Computed values

With r2SCAN ΔSCF on r2SCAN+rVV10 geometries, we obtain for a surface Hf atom (bonded to 6 O, and to Cl of the adsorbate; 0.9 Å below the adsorbate-free surface's top heavy atom) beside the adsorbed product of the step SiMe3Cl → SiMe3* + Cl* on clean monoclinic HfO$_2$($\bar{1}$11) surface (coverage 0.76 per nm²) (remark: its lab check passed, but had no case like this; its calibration, in a metal, may not carry over; the product may have lower forms; less sure for a transition metal in a compound) a Hf 4f7/2 BE (vs. E$_{vac}$ of the adsorbate-free surface, one-point calibration to experiment) of 21.74 eV.